{"formula": "amorphous InGaZnO4 (a-InGaZnO4)", "case": "O atom (neighbours Ga at 1.86 Å (which has 4 O), Zn at 1.99 Å (4 O), In at 2.14 Å (6 O); 2.71 Å from the defect) at an O vacancy (charge 0; the missing O was bonded to 3 In and 1 Zn; nearest metals In at 1.5 Å, In at 2.0 Å, In at 2.4 Å, Zn at 2.5 Å and Zn at 3.1 Å)", "xc": "r2SCAN with a full core hole", "remark": "such values missed their lab check; a learned potential made the glass", "change in oxygen K-edge X-ray absorption onset energy from that of the same atom without the defect [eV]": -0.12, "O K-edge NEXAFS centroid shift referenced to the same atom without the defect [eV]": -0.16}